Relaxed structures from a DFT study of N at the coincidence interface of Cu(111) with Al-terminated wurtzite AlN(0001)

They can include metastable forms and reference structures, such as a clean host or a free molecule. Learned potentials proposed many of the starting structures, and made any amorphous part.

A periodic cell (Al36Cu91N37), relaxed in r2SCAN with the first 31 atoms held:
164
Lattice="8.849 2.1896 0 -6.3207 6.5687 0 0 0 24.834" pbc="T T T"
Al -0.415 1.695 21.163
Al 2.532 2.424 21.188
Al 5.483 3.158 21.188
Al -2.521 3.887 21.188
Al 0.422 4.62 21.188
Al 3.372 5.347 21.188
Al -4.635 6.074 21.163
Al -1.684 6.802 21.188
Al 1.267 7.54 21.163
N 2.532 8.752 21.696
N -2.098 2.185 21.773
N 0.848 2.913 21.769
N 1.684 5.836 21.773
N 4.638 6.561 21.769
N -3.369 7.286 21.773
N -0.419 8.024 21.769
N 3.796 3.643 21.854
N -1.261 5.103 21.875
Cu 6.308 2.039 23.657
Cu -1.423 2.164 23.677
Cu 3.806 2.225 23.672
Cu 1.15 2.269 23.657
Cu 2.563 4.343 23.672
Cu 5.019 4.361 23.672
Cu 1.365 6.432 23.677
Cu 3.929 6.621 23.657
Cu -3.725 6.712 23.677
Cu 2.532 8.752 23.653
Cu -0.07 4.348 23.751
Cu -2.51 4.449 23.751
Cu -1.202 6.512 23.751
Cu 0.011 1.538 0.851
Cu 5.076 1.531 0.895
Cu 2.534 1.576 0.872
Cu -1.243 3.71 0.936
Cu 3.827 3.731 0.899
Cu 6.338 3.686 0.884
Cu 1.301 3.754 0.893
Cu -5.011 5.94 0.852
Cu -2.509 5.938 0.928
Cu 0.062 5.924 0.929
Cu 2.611 5.932 0.877
Cu 5.105 5.906 0.901
Cu 1.311 8.092 0.854
Cu 1.328 0.893 2.937
Cu 7.654 3.08 2.937
Cu 2.596 7.463 2.942
Cu -2.466 3.073 2.968
Cu 0.071 3.081 2.952
Cu 2.593 3.085 2.953
Cu 5.121 3.078 2.954
Cu -3.736 5.266 2.965
Cu -1.202 5.27 2.97
Cu 1.341 5.276 2.963
Cu 3.858 5.269 2.96
Cu -2.47 7.464 2.956
Cu 0.069 7.463 2.956
Cu 0.098 0.239 4.994
Cu -1.164 2.431 5.002
Cu 1.361 2.433 5.002
Cu 3.892 2.428 5.002
Cu 6.422 2.431 4.997
Cu -2.444 4.615 5.026
Cu 0.092 4.621 5.014
Cu 2.62 4.617 5.02
Cu 5.149 4.62 5.009
Cu -3.7 6.807 5.006
Cu -1.169 6.806 5.016
Cu 1.361 6.805 5.022
Cu 3.875 6.8 5.024
Cu 2.653 1.784 7.046
Cu 6.449 3.975 7.044
Cu 0.13 1.778 7.051
Cu 5.198 1.783 7.052
Cu -3.681 3.959 7.096
Cu -1.148 3.972 7.073
Cu 1.371 3.979 7.072
Cu 3.916 3.965 7.051
Cu 2.643 6.144 7.11
Cu -4.933 6.151 7.061
Cu -2.406 6.155 7.075
Cu 0.119 6.158 7.091
Cu 1.397 8.344 7.061
Cu 1.427 1.122 9.097
Cu 3.961 1.14 9.073
Cu -2.373 3.308 9.134
Cu 0.132 3.314 9.123
Cu 2.655 3.34 9.079
Cu 5.224 3.338 9.084
Cu 7.743 3.324 9.084
Cu -3.636 5.496 9.135
Cu 0.163 7.708 9.137
Cu 2.677 7.681 9.124
Cu -1.111 5.495 9.158
Cu 1.391 5.51 9.191
Cu 3.936 5.48 9.167
Cu 0.194 0.474 11.143
Cu 1.407 2.68 11.145
Cu 3.938 2.82 11.067
Cu -3.588 7.054 11.122
Cu 6.552 2.717 11.172
Cu -2.351 4.814 11.235
Cu -1.033 6.986 11.176
Cu 3.971 7.06 11.191
Cu -1.074 2.658 11.255
Cu 0.176 4.83 11.338
Cu 2.677 4.9 11.271
Cu 5.249 4.889 11.267
Cu 1.458 7.067 11.274
N 4.062 1.419 12.308
Al 0.777 2.803 13.618
Al 3.734 3.473 13.578
Al 6.677 4.243 13.592
Al 1.626 5.718 13.592
Al 4.609 6.447 13.584
Al -0.608 7.88 13.616
Al 2.473 8.636 13.589
Al -1.31 4.976 13.662
Al -3.324 7.24 13.733
N -0.482 1.583 14.244
N 3.328 5.226 14.209
N -4.66 5.986 14.209
N 1.171 7.434 14.197
N 2.438 2.348 14.312
N 5.422 3.043 14.257
N -2.576 3.755 14.264
N 0.378 4.502 14.266
N -1.712 6.609 14.412
Al 3.337 5.265 16.127
Al -4.665 6.001 16.139
Al 1.216 7.46 16.127
Al -0.46 1.621 16.154
Al 2.482 2.362 16.186
Al 5.441 3.077 16.154
Al -2.562 3.802 16.166
Al 0.386 4.536 16.169
Al -1.71 6.704 16.245
N 2.494 8.671 16.741
N 0.799 2.84 16.789
N 3.761 3.577 16.773
N 6.705 4.292 16.775
N -1.292 4.998 16.816
N 1.655 5.762 16.753
N 4.598 6.487 16.756
N -3.411 7.222 16.787
N -0.45 7.954 16.79
Al 0.824 2.874 18.68
Al 3.777 3.606 18.665
Al 6.723 4.332 18.671
Al -1.279 5.049 18.69
Al 1.669 5.793 18.661
Al 4.616 6.519 18.663
Al -3.391 7.252 18.681
Al -0.436 7.986 18.681
Al 2.511 8.709 18.653
N -0.439 1.659 19.263
N 2.519 2.394 19.289
N 5.456 3.124 19.292
N -2.548 3.848 19.294
N 0.408 4.582 19.296
N 3.354 5.304 19.285
N -4.651 6.034 19.262
N -1.698 6.762 19.29
N 1.249 7.495 19.264

A periodic cell (Al36Cu90N37), relaxed in r2SCAN with the first 31 atoms held:
163
Lattice="8.849 2.1896 0 -6.3207 6.5687 0 0 0 24.834" pbc="T T T"
Al -0.415 1.695 21.163
Al 2.532 2.424 21.188
Al 5.483 3.158 21.188
Al -2.521 3.887 21.188
Al 0.422 4.62 21.188
Al 3.372 5.347 21.188
Al -4.635 6.074 21.163
Al -1.684 6.802 21.188
Al 1.267 7.54 21.163
N 2.532 8.752 21.696
N -2.098 2.185 21.773
N 0.848 2.913 21.769
N 1.684 5.836 21.773
N 4.638 6.561 21.769
N -3.369 7.286 21.773
N -0.419 8.024 21.769
N 3.796 3.643 21.854
N -1.261 5.103 21.875
Cu 6.308 2.039 23.657
Cu -1.423 2.164 23.677
Cu 3.806 2.225 23.672
Cu 1.15 2.269 23.657
Cu 2.563 4.343 23.672
Cu 5.019 4.361 23.672
Cu 1.365 6.432 23.677
Cu 3.929 6.621 23.657
Cu -3.725 6.712 23.677
Cu 2.532 8.752 23.653
Cu -0.07 4.348 23.751
Cu -2.51 4.449 23.751
Cu -1.202 6.512 23.751
Cu -0.028 1.48 0.86
Cu 2.493 1.515 0.884
Cu 5.035 1.47 0.905
Cu -1.28 3.648 0.941
Cu 6.3 3.626 0.889
Cu 1.261 3.69 0.905
Cu 3.787 3.668 0.912
Cu 5.067 5.847 0.903
Cu -5.053 5.879 0.86
Cu -2.549 5.88 0.938
Cu 0.02 5.863 0.942
Cu 2.57 5.869 0.887
Cu 1.271 8.03 0.862
Cu 1.244 0.77 2.958
Cu -2.546 2.952 2.979
Cu -0.01 2.958 2.976
Cu 2.512 2.963 2.977
Cu 5.044 2.954 2.977
Cu 7.571 2.956 2.96
Cu -3.815 5.147 2.972
Cu -1.281 5.151 2.986
Cu 1.259 5.155 2.986
Cu 3.78 5.15 2.972
Cu -2.552 7.345 2.982
Cu -0.013 7.344 2.983
Cu 2.514 7.342 2.962
Cu -0.028 0.062 5.033
Cu -1.293 2.255 5.032
Cu 1.24 2.253 5.035
Cu 3.771 2.252 5.038
Cu -2.56 4.445 5.039
Cu -0.026 4.445 5.042
Cu 2.505 4.446 5.042
Cu 5.029 4.441 5.03
Cu -3.821 6.63 5.036
Cu -1.288 6.629 5.049
Cu 3.759 6.632 5.037
Cu 6.299 2.251 5.051
Cu 1.238 6.633 5.056
Cu 2.501 1.545 7.088
Cu 5.015 1.53 7.119
Cu -0.049 1.552 7.086
Cu -1.309 3.744 7.102
Cu 1.23 3.746 7.101
Cu 3.761 3.734 7.093
Cu 6.275 3.735 7.097
Cu -5.09 5.924 7.103
Cu -2.561 5.923 7.117
Cu -0.035 5.92 7.133
Cu 2.494 5.929 7.131
Cu 5.016 5.918 7.093
Cu 1.228 8.113 7.132
Cu 1.196 0.871 9.104
Cu 2.499 3.024 9.133
Cu -0.048 3.054 9.136
Cu -2.585 3.021 9.157
Cu 4.997 2.997 9.153
Cu 7.532 3.041 9.171
Cu -3.829 5.191 9.151
Cu -1.303 5.215 9.205
Cu 1.242 5.241 9.212
Cu 3.756 5.19 9.165
Cu -2.611 7.372 9.215
Cu -0.053 7.402 9.198
Cu 2.505 7.452 9.187
Cu 1.192 2.359 11.135
Cu 6.252 2.339 11.215
Cu -1.301 2.367 11.18
Cu 3.808 6.547 11.242
Cu -4.12 6.665 11.236
Cu 3.688 2.226 11.286
Cu 5.037 4.444 11.271
Cu -2.568 4.518 11.291
Cu 2.494 4.453 11.285
Cu -0.005 4.557 11.32
Cu -1.326 6.689 11.341
Cu 1.294 6.829 11.29
N 2.84 8.093 11.746
Al 2.582 8.646 13.527
Al 0.847 2.881 13.574
Al 3.801 3.62 13.572
Al 6.736 4.32 13.567
Al -1.262 5.068 13.591
Al 1.684 5.772 13.624
Al 4.662 6.536 13.633
Al -3.339 7.284 13.617
Al -0.407 7.982 13.602
N -0.404 1.616 14.163
N 2.536 2.411 14.247
N 5.479 3.118 14.247
N -2.507 3.837 14.246
N 3.382 5.321 14.246
N 1.275 7.487 14.239
N 0.415 4.567 14.254
N -4.583 6.051 14.265
N -1.666 6.77 14.254
Al -0.409 1.655 16.103
Al 2.539 2.406 16.148
Al 5.486 3.132 16.146
Al 1.275 7.508 16.142
Al -2.515 3.857 16.15
Al 0.425 4.584 16.155
Al 3.38 5.323 16.154
Al -4.614 6.056 16.155
Al -1.672 6.783 16.158
N 6.761 4.343 16.748
N 2.541 8.725 16.75
N 0.846 2.879 16.75
N 3.802 3.623 16.765
N -1.257 5.078 16.767
N 1.691 5.802 16.762
N 4.649 6.535 16.765
N -3.353 7.277 16.77
N -0.41 8.001 16.765
Al 0.849 2.896 18.659
Al 3.8 3.631 18.661
Al 6.753 4.36 18.657
Al -1.258 5.089 18.663
Al 1.689 5.816 18.665
Al 4.643 6.546 18.667
Al -3.36 7.281 18.669
Al -0.415 8.011 18.666
Al 2.535 8.739 18.655
N -0.415 1.687 19.259
N 2.539 2.419 19.283
N 5.481 3.15 19.281
N -2.518 3.875 19.283
N 0.423 4.601 19.282
N 3.376 5.328 19.284
N -4.624 6.062 19.258
N -1.675 6.789 19.287
N 1.269 7.521 19.259

A slab (Al36Cu91N37, net moment 0.8 μB), relaxed in r2SCAN with the first 31 atoms held:
164
Lattice="8.849 2.1896 0 -6.3207 6.5687 0 0 0 35.53" pbc="T T F"
Al -0.415 1.694 14.159
Al 2.531 2.423 14.184
Al 5.483 3.157 14.184
Al -2.521 3.886 14.184
Al 0.422 4.619 14.184
Al 3.371 5.346 14.184
Al -4.636 6.073 14.159
Al -1.685 6.801 14.184
Al 1.267 7.539 14.159
N 2.531 8.751 14.692
N -2.099 2.185 14.769
N 0.847 2.913 14.765
N 3.795 3.642 14.85
N 1.684 5.836 14.769
N 4.637 6.56 14.765
N -3.369 7.286 14.769
N -0.42 8.023 14.765
N -1.261 5.102 14.871
Cu 2.531 8.751 16.649
Cu 6.308 2.038 16.653
Cu -1.423 2.163 16.673
Cu 3.805 2.225 16.668
Cu 1.149 2.268 16.653
Cu -0.071 4.347 16.747
Cu 2.562 4.343 16.668
Cu -2.511 4.448 16.747
Cu 5.018 4.36 16.668
Cu 1.365 6.431 16.673
Cu -1.203 6.511 16.747
Cu 3.928 6.621 16.653
Cu -3.726 6.712 16.673
N -2.96 5.595 5.395
Al 0.863 2.908 6.461
Al 3.786 3.627 6.493
Al -4.031 4.546 6.503
Al -1.488 5.194 6.488
Al -3.294 7.079 6.503
Al -0.436 8.011 6.604
Al 1.683 5.829 6.836
Al -2.11 2.194 7.005
Al 0.022 0.008 7.054
N 2.546 2.348 7.093
N 0.343 4.626 7.073
N 3.441 5.406 7.069
N 5.464 3.147 7.223
N -0.397 1.732 7.263
N -1.624 6.857 7.347
N 1.256 7.547 7.253
N -2.51 3.865 7.361
N -4.65 6.087 7.375
Al 2.538 2.397 9.049
Al 0.38 4.603 9.072
Al 3.418 5.356 9.077
Al -0.399 1.727 9.239
Al 5.453 3.13 9.173
Al -2.53 3.909 9.22
Al -4.601 6.071 9.236
Al -1.678 6.813 9.186
Al 1.234 7.531 9.222
N 0.875 2.936 9.716
N 3.772 3.644 9.694
N 6.733 4.36 9.742
N 1.694 5.803 9.654
N 2.522 8.753 9.738
N 2.961 0.743 9.785
N 5.896 1.462 9.801
N -1.249 5.106 9.781
N 4.63 6.548 9.793
Al 3.783 3.642 11.634
Al 1.69 5.812 11.637
Al 2.959 0.733 11.684
Al 0.865 2.925 11.655
Al 6.737 4.372 11.68
Al -1.253 5.104 11.679
Al 4.633 6.551 11.694
Al -0.426 8.024 11.7
Al 2.531 8.75 11.682
N -0.413 1.708 12.217
N -4.628 6.075 12.236
N 1.269 7.518 12.219
N 2.539 2.435 12.264
N 5.464 3.166 12.258
N -2.52 3.888 12.265
N 0.427 4.616 12.259
N 3.364 5.331 12.254
N -1.681 6.798 12.278
Cu 5.04 1.444 18.731
Cu -0.02 1.452 18.685
Cu 2.5 1.49 18.713
Cu 3.796 3.642 18.737
Cu 6.307 3.594 18.712
Cu 1.27 3.663 18.73
Cu 2.581 5.84 18.713
Cu 5.077 5.818 18.73
Cu -5.041 5.851 18.685
Cu 1.279 8 18.685
Cu -1.272 3.618 18.765
Cu 0.029 5.833 18.766
Cu -2.539 5.853 18.765
Cu 1.262 0.717 20.781
Cu -2.529 2.894 20.805
Cu 0.007 2.903 20.798
Cu 2.529 2.91 20.802
Cu 5.056 2.904 20.802
Cu 7.588 2.902 20.78
Cu -3.795 5.093 20.798
Cu -1.262 5.096 20.809
Cu 1.278 5.1 20.805
Cu 3.798 5.096 20.802
Cu -2.535 7.294 20.806
Cu 0.002 7.292 20.798
Cu 2.533 7.289 20.78
Cu 2.526 8.742 22.849
Cu -1.264 2.171 22.857
Cu 1.264 2.171 22.858
Cu 3.79 2.174 22.867
Cu 6.319 2.175 22.858
Cu -2.531 4.361 22.863
Cu 0.001 4.362 22.863
Cu 2.529 4.362 22.867
Cu 5.053 4.361 22.867
Cu -3.797 6.552 22.857
Cu -1.267 6.553 22.863
Cu 1.264 6.555 22.857
Cu 3.788 6.553 22.858
Cu -0.005 1.445 24.921
Cu 2.523 1.444 24.925
Cu 5.053 1.446 24.926
Cu -1.269 3.634 24.924
Cu 1.259 3.634 24.926
Cu 3.788 3.635 24.932
Cu 6.316 3.636 24.926
Cu -5.063 5.825 24.921
Cu -2.535 5.824 24.923
Cu -0.005 5.825 24.923
Cu 2.523 5.825 24.926
Cu 5.05 5.825 24.926
Cu 1.26 8.015 24.921
Cu 1.256 0.709 26.981
Cu -2.536 2.9 26.982
Cu -0.008 2.899 26.981
Cu 2.52 2.899 26.984
Cu 5.05 2.899 26.984
Cu 7.578 2.899 26.981
Cu -3.802 5.089 26.981
Cu -1.273 5.089 26.98
Cu 1.255 5.089 26.981
Cu 3.784 5.089 26.984
Cu -2.536 7.279 26.982
Cu -0.007 7.279 26.981
Cu 2.519 7.278 26.981
Cu -1.271 2.168 29.023
Cu 1.256 2.167 29.025
Cu 3.785 2.168 29.025
Cu 6.314 2.168 29.024
Cu -2.536 4.358 29.022
Cu -0.008 4.357 29.022
Cu 2.52 4.357 29.025
Cu 5.049 4.358 29.024
Cu -3.8 6.547 29.023
Cu -1.271 6.547 29.022
Cu 1.256 6.547 29.023
Cu 3.784 6.548 29.024
Cu 2.521 8.737 29.024

A slab (Al36Cu91N37), relaxed in r2SCAN with the first 31 atoms held:
164
Lattice="8.849 2.1896 0 -6.3207 6.5687 0 0 0 35.53" pbc="T T F"
Al -0.415 1.694 14.159
Al 2.531 2.423 14.184
Al 5.483 3.157 14.184
Al -2.521 3.886 14.184
Al 0.422 4.619 14.184
Al 3.371 5.346 14.184
Al -4.636 6.073 14.159
Al -1.685 6.801 14.184
Al 1.267 7.539 14.159
N 2.531 8.751 14.692
N -2.099 2.185 14.769
N 0.847 2.913 14.765
N 3.795 3.642 14.85
N 1.684 5.836 14.769
N 4.637 6.56 14.765
N -3.369 7.286 14.769
N -0.42 8.023 14.765
N -1.261 5.102 14.871
Cu 2.531 8.751 16.649
Cu 6.308 2.038 16.653
Cu -1.423 2.163 16.673
Cu 3.805 2.225 16.668
Cu 1.149 2.268 16.653
Cu -0.071 4.347 16.747
Cu 2.562 4.343 16.668
Cu -2.511 4.448 16.747
Cu 5.018 4.36 16.668
Cu 1.365 6.431 16.673
Cu -1.203 6.511 16.747
Cu 3.928 6.621 16.653
Cu -3.726 6.712 16.673
Al 0.844 2.91 6.504
Al 3.795 3.642 6.502
Al -1.262 5.102 6.502
Al 4.638 6.563 6.505
Al -0.418 8.021 6.504
Al 2.531 8.752 6.513
Al 6.746 4.372 6.877
Al 1.688 5.833 6.878
Al -3.37 7.29 6.875
N -0.398 1.691 7.237
N 2.526 2.446 7.23
N 5.466 3.141 7.231
N -2.531 3.906 7.231
N 0.408 4.6 7.229
N 3.394 5.339 7.229
N -4.647 6.059 7.237
N -1.663 6.799 7.23
N 1.26 7.555 7.236
Al -0.396 1.69 9.166
Al 2.526 2.448 9.157
Al 5.464 3.14 9.157
Al -2.532 3.908 9.157
Al 0.408 4.598 9.156
Al 3.396 5.338 9.157
Al -4.649 6.058 9.166
Al -1.66 6.799 9.156
Al 1.26 7.557 9.166
N 6.742 4.373 9.716
N 1.688 5.829 9.715
N -3.366 7.293 9.716
N 0.849 2.914 9.766
N 3.795 3.642 9.761
N -1.261 5.102 9.762
N 4.638 6.558 9.766
N -0.422 8.023 9.766
N 2.531 8.751 9.763
Al 0.849 2.914 11.678
Al 3.795 3.642 11.669
Al 6.743 4.375 11.658
Al -1.261 5.102 11.669
Al 1.686 5.829 11.658
Al 4.638 6.558 11.679
Al -3.365 7.291 11.658
Al -0.422 8.023 11.678
Al 2.531 8.751 11.676
N -0.423 1.702 12.238
N -4.625 6.076 12.238
N 1.264 7.528 12.237
N 2.539 2.424 12.262
N 5.478 3.163 12.262
N -2.521 3.887 12.264
N 0.421 4.618 12.264
N 3.368 5.339 12.262
N -1.684 6.8 12.264
Cu 5.039 1.443 18.73
Cu -0.022 1.451 18.685
Cu 2.498 1.488 18.715
Cu 3.795 3.642 18.736
Cu 6.307 3.594 18.713
Cu 1.269 3.662 18.73
Cu 2.581 5.838 18.712
Cu 5.077 5.816 18.731
Cu -5.042 5.851 18.683
Cu 1.279 8 18.685
Cu -1.273 3.618 18.768
Cu 0.027 5.831 18.767
Cu -2.538 5.851 18.767
Cu 1.26 0.716 20.782
Cu -2.53 2.893 20.81
Cu 0.007 2.901 20.797
Cu 2.529 2.909 20.803
Cu 5.053 2.903 20.799
Cu 7.586 2.9 20.784
Cu -3.796 5.093 20.795
Cu -1.262 5.093 20.815
Cu 1.278 5.098 20.803
Cu 3.798 5.096 20.805
Cu -2.536 7.292 20.807
Cu 0 7.291 20.795
Cu 2.533 7.288 20.778
Cu 1.263 6.554 22.85
Cu -1.262 2.17 22.859
Cu 1.265 2.17 22.857
Cu 3.789 2.171 22.867
Cu 6.315 2.171 22.858
Cu -2.533 4.362 22.865
Cu 0.005 4.359 22.862
Cu 2.528 4.362 22.869
Cu 5.052 4.358 22.869
Cu -3.798 6.552 22.856
Cu -1.267 6.552 22.866
Cu 3.788 6.556 22.856
Cu 2.525 8.742 22.85
Cu 0.001 1.442 24.924
Cu 2.523 1.439 24.931
Cu 5.047 1.441 24.931
Cu -1.265 3.632 24.921
Cu 1.264 3.625 24.933
Cu 3.784 3.624 24.935
Cu 6.316 3.627 24.921
Cu -5.063 5.826 24.927
Cu -2.539 5.825 24.928
Cu -0.002 5.819 24.919
Cu 2.522 5.824 24.921
Cu 5.046 5.823 24.923
Cu 1.257 8.009 24.915
Cu 1.264 0.709 27.004
Cu -2.536 2.895 26.952
Cu -0.002 2.893 26.992
Cu 2.518 2.885 27.007
Cu 5.044 2.891 26.994
Cu 7.589 2.898 26.968
Cu -3.804 5.093 26.991
Cu -1.281 5.093 26.967
Cu 1.253 5.082 26.974
Cu 3.78 5.074 26.971
Cu -2.543 7.281 27.003
Cu -0.009 7.279 26.973
Cu 2.523 7.275 26.973
Cu -1.289 2.175 29.001
Cu 6.342 2.175 29.003
Cu -2.538 4.332 29.001
Cu -0.032 4.373 29.003
Cu 2.513 4.382 29.015
Cu 5.066 4.363 29.002
Cu -1.244 6.535 29.012
Cu 1.256 6.544 29.015
Cu 3.779 6.514 29.005
Cu 2.5 8.713 29.013
Cu 1.179 2.213 29.123
Cu 3.865 2.205 29.124
Cu -3.803 6.453 29.119
N 2.519 1.433 30.07

A slab (Al36Cu91N37, net moment 1 μB), relaxed in r2SCAN with the first 31 atoms held:
164
Lattice="8.849 2.1896 0 -6.3207 6.5687 0 0 0 35.53" pbc="T T F"
Al -0.415 1.694 14.159
Al 2.531 2.423 14.184
Al 5.483 3.157 14.184
Al -2.521 3.886 14.184
Al 0.422 4.619 14.184
Al 3.371 5.346 14.184
Al -4.636 6.073 14.159
Al -1.685 6.801 14.184
Al 1.267 7.539 14.159
N 2.531 8.751 14.692
N -2.099 2.185 14.769
N 0.847 2.913 14.765
N 3.795 3.642 14.85
N 1.684 5.836 14.769
N 4.637 6.56 14.765
N -3.369 7.286 14.769
N -0.42 8.023 14.765
N -1.261 5.102 14.871
Cu 2.531 8.751 16.649
Cu 6.308 2.038 16.653
Cu -1.423 2.163 16.673
Cu 3.805 2.225 16.668
Cu 1.149 2.268 16.653
Cu -0.071 4.347 16.747
Cu 2.562 4.343 16.668
Cu -2.511 4.448 16.747
Cu 5.018 4.36 16.668
Cu 1.365 6.431 16.673
Cu -1.203 6.511 16.747
Cu 3.928 6.621 16.653
Cu -3.726 6.712 16.673
N 1.253 1.206 5.382
Al 0.188 0.144 6.491
Al 2.721 0.79 6.481
Al 5.879 1.518 6.475
Al 0.927 2.661 6.495
Al 3.834 3.62 6.613
Al 4.621 6.55 6.576
Al 6.724 4.328 6.92
Al -1.278 5.108 6.897
Al 1.723 5.838 6.873
N 0.446 4.537 7.032
N -1.747 6.843 7.06
N 1.305 7.596 7.056
N -2.542 3.866 7.233
N -0.461 1.712 7.347
N 2.593 2.479 7.328
N 5.469 3.127 7.339
N 3.404 5.319 7.261
N -4.602 5.989 7.326
Al 0.445 4.561 9.108
Al -1.718 6.856 9.068
Al 1.273 7.587 9.075
Al -0.41 1.69 9.21
Al 2.546 2.432 9.172
Al 5.462 3.144 9.227
Al -2.558 3.88 9.195
Al 3.403 5.332 9.178
Al -4.627 6.061 9.172
N -1.252 5.12 9.626
N 1.674 5.84 9.641
N -0.416 7.998 9.726
N 0.855 2.914 9.777
N 3.793 3.647 9.811
N 6.736 4.377 9.778
N 4.635 6.551 9.8
N -3.362 7.291 9.768
N 2.53 8.741 9.768
Al -1.257 5.113 11.626
Al 1.681 5.836 11.632
Al -2.105 2.186 11.689
Al 0.853 2.914 11.683
Al 3.792 3.642 11.693
Al 4.635 6.56 11.695
Al -3.363 7.29 11.672
Al -0.418 8.011 11.657
Al 2.531 8.745 11.674
N -0.417 1.699 12.243
N 0.416 4.626 12.239
N -4.628 6.076 12.249
N 1.262 7.524 12.232
N 2.536 2.424 12.278
N 5.48 3.151 12.265
N -2.51 3.902 12.256
N 3.357 5.344 12.263
N -1.676 6.794 12.257
Cu 5.04 1.444 18.731
Cu -0.02 1.451 18.686
Cu 2.499 1.49 18.714
Cu 3.795 3.642 18.737
Cu 6.307 3.594 18.712
Cu 1.27 3.663 18.731
Cu 2.58 5.84 18.713
Cu 5.077 5.818 18.73
Cu -5.042 5.851 18.685
Cu 1.279 8 18.686
Cu -1.273 3.618 18.765
Cu 0.028 5.833 18.766
Cu -2.54 5.852 18.766
Cu 1.261 0.717 20.782
Cu -2.53 2.894 20.805
Cu 0.006 2.902 20.799
Cu 2.528 2.91 20.802
Cu 5.055 2.904 20.802
Cu 7.587 2.901 20.781
Cu -3.796 5.093 20.799
Cu -1.262 5.095 20.81
Cu 1.277 5.1 20.806
Cu 3.797 5.096 20.802
Cu -2.535 7.293 20.806
Cu 0.002 7.291 20.798
Cu 2.533 7.289 20.781
Cu 2.525 8.742 22.849
Cu -1.266 2.17 22.857
Cu 1.263 2.17 22.858
Cu 3.789 2.174 22.867
Cu 6.318 2.174 22.858
Cu -2.532 4.36 22.863
Cu 0 4.361 22.863
Cu 2.528 4.361 22.867
Cu 5.053 4.361 22.867
Cu -3.798 6.551 22.857
Cu -1.268 6.553 22.863
Cu 1.263 6.554 22.857
Cu 3.788 6.552 22.858
Cu -0.006 1.444 24.921
Cu 2.522 1.444 24.926
Cu 5.052 1.445 24.926
Cu -1.27 3.633 24.924
Cu 1.258 3.633 24.926
Cu 3.787 3.634 24.932
Cu 6.315 3.635 24.926
Cu -5.064 5.824 24.921
Cu -2.536 5.824 24.924
Cu -0.005 5.824 24.924
Cu 2.522 5.824 24.926
Cu 5.049 5.825 24.927
Cu 1.259 8.014 24.921
Cu 1.255 0.709 26.982
Cu -2.537 2.899 26.982
Cu -0.009 2.898 26.982
Cu 2.519 2.898 26.985
Cu 5.049 2.898 26.984
Cu 7.577 2.898 26.982
Cu -3.803 5.088 26.982
Cu -1.274 5.088 26.98
Cu 1.254 5.088 26.982
Cu 3.783 5.088 26.985
Cu -2.537 7.278 26.982
Cu -0.009 7.278 26.981
Cu 2.518 7.277 26.981
Cu -1.272 2.167 29.023
Cu 1.255 2.166 29.025
Cu 3.784 2.167 29.025
Cu 6.313 2.168 29.024
Cu -2.537 4.357 29.023
Cu -0.01 4.356 29.023
Cu 2.519 4.357 29.025
Cu 5.048 4.357 29.025
Cu -3.801 6.546 29.024
Cu -1.273 6.546 29.023
Cu 1.255 6.546 29.024
Cu 3.783 6.547 29.025
Cu 2.52 8.736 29.024
